DFT results

formula	case	theory	remark	result
gallium arsenide	vacancy-Si pair (V(As)–Si(Ga)), N↑ − N↓ equivalent to 0 μB at q = +2 and 1 μB at q = +1, higher-lying local minimum at q = +2	DFT-r2SCAN	one charge is never the lowest (negative U); the pair isn't bound at some charges	ΔQ in the one-dimensional configuration coordinate diagram (+2/+1) 11.75 amu^½ Å; largest atom displacement on changing charge state, +2/+1 0.86 Å
an isolated pair of neutral Rh and Ag atoms	lowest electronic state found, positive if the Ag end is positive	scalar-relativistic r2SCAN	-	electric dipole moment μ(r = 2.4 Å) -0.31 D